| Compound | System | Functional | Remark | Result |
|---|---|---|---|---|
| Ga vacancy near the interface of Al2O3 on GaN(0001) | 6.1 Å into the GaN from interface 1, the Ga face, (0001), of GaN against Al2O3, at a site bonded to 4 N | HISS | one site in one model; not converged with the cell's size; the same calculation in HSE06 missed its lab check | Et − Ev (-2/-3), GaN 2.41 eV |
| an O vacancy near the interface of SiO2 on the polar faces of GaN | 5.9 Å into the amorphous SiO2 from interface 2, the N face, (000-1), of GaN against SiO2, at a site bonded to 2 Si | r²SCAN | one site in one model; includes a wider rearrangement of the stack; not converged with the cell's size; the same calculation in HSE06 missed its lab check | Et − Ev (+2/0), GaN 1.64 eV |
| N vacancy near the interface of Si₃N₄ deposited on the polar faces of GaN | 1.5 Å into the amorphous Si3N4 from interface 1, the Ga face, (0001), of GaN against Si3N4, at a site bonded to 1 Ga + 2 Si | r²SCAN | one site in one model; a metastable level in HSE06; the defect moves or rebonds away from this site; the same calculation in HSE06 missed its lab check | Et − Ev (+1/0), GaN 1.91 eV; Et − Ev (0/-1), GaN 1.43 eV |